Simulation summary

An oxygen divacancy (VO–VO) in ordered Hf0.5Zr0.5O2 (Pc, #7) (polar orthorhombic phase, Hf and Zr in alternate (001) planes, charge +1, spin 1/2, on the O site with 1 Hf and 2 Zr at a mean 2.11 Å and the O site with 2 Hf and 2 Zr at a mean 2.19 Å, about C1 symmetry, nucleus: Zr with 5 O at 2.03 to 2.29 Å, 3.93 Å from the atom with the most spin) was studied in DFT-HSE06 (remark: the isotropic part is numerically unsure by about 3 MHz; the isotropic part lacks core polarization), where its principal ⁹¹Zr hyperfine value (smallest in size) equals -10.5 MHz, its principal ⁹¹Zr hyperfine value (middle in size) equals -13.1 MHz and its principal ⁹¹Zr hyperfine value (largest in size) equals -40.9 MHz.
A Zr vacancy (VZr) in monoclinic ZrO2 (charge -3, spin 1/2, about C1 symmetry, nucleus: Zr with 7 O at 2.06 to 2.28 Å, 4.08 Å from the atom with the most spin) was studied in DFT-HSE06 (remark: this charge is never the stable one; the isotropic part is numerically unsure by about 3 MHz; the isotropic part lacks core polarization), where its principal ⁹¹Zr hyperfine value (smallest in size) equals -7.63 MHz, its principal ⁹¹Zr hyperfine value (middle in size) equals -7.81 MHz and its principal ⁹¹Zr hyperfine value (largest in size) equals -16.3 MHz.
Within DFT-HSE06, Zr in an interstitial position (Zr_i) in diamond cubic Si (charge 0, spin 1, about C3v symmetry, nucleus: Zr with 10 Si at 2.48 to 2.83 Å, part of the defect and with the most spin) (remark: hardly checked against measurements for such a metal; the ground state is unsure; not fully relaxed; much of the isotropic part may be the PAW potential's error; the isotropic part is numerically unsure by about 3 MHz; the orbital term is left out, and may be large; the isotropic part lacks core polarization) is found to have a principal ⁹¹Zr hyperfine value (smallest in size) of 20.5 MHz, a principal ⁹¹Zr hyperfine value (middle in size) of 20.5 MHz and a principal ⁹¹Zr hyperfine value (largest in size) of 29.3 MHz.